Simulation summary

According to TASK, the oxygen-vacancy–sulfur complex near the interface of o-Hf₀.₅Zr₀.₅O₂(100) grown on a-SiO₂ (in o-Hf₀.₅Zr₀.₅O₂, 0.7 Å away from interface 1) (remark: one site in one model; the same calculation in HSE06 missed its lab check) has a CTL (+2/0) relative to the o-Hf₀.₅Zr₀.₅O₂ VBM of 1.71 eV.
At the r²SCAN level, the oxygen-vacancy–chlorine complex near the interface of o-Hf₀.₅Zr₀.₅O₂(100) grown on a-Al₂O₃ (within non-crystalline Al₂O₃, 0.0 Å from interface no. 1) (remark: one site in one model; a metastable level in HSE06; the same calculation in HSE06 missed its lab check) shows a CTL (+1/0) relative to the o-Hf₀.₅Zr₀.₅O₂ VBM of 4.41 eV and a CTL (0/-1) relative to the o-Hf₀.₅Zr₀.₅O₂ VBM of 4.32 eV.